First-principles data

Sr3Ag9S8 (R3m) / r2SCAN / net magnetization: 0.0 μB per atom
CoP (Pbca, no. 61) / r2SCAN / net magnetization: 0.0 μB per atom
WSeS (R3m, no. 160) / r2SCAN / net magnetization: 0.0 μB per atom
Mg6ScZr5N12 (P2/m, no. 10) / r2SCAN / net magnetization: 0.0 μB per atom